Computed values

compound  space group  system  theory  result
BaMg2As2  C2/m  -  WC  cell volume per atom 26.8 Å³/atom
Cd2 Mg1 O3  P-3m1, #164  +1.5% biaxial strain in the (0001) plane  r2SCAN meta-GGA  calculated minimum vertical band gap 1.181 eV